DFT results

We ran linear response in PBEsol, with spin-orbit coupling on HgPo [Fm-3m] and found that its λep including spin-orbit effects is 1.09.
When LiLuTl2 [P4/mmm] is calculated with linear response in PBEsol, with spin-orbit coupling, the λep including spin-orbit effects is 0.48.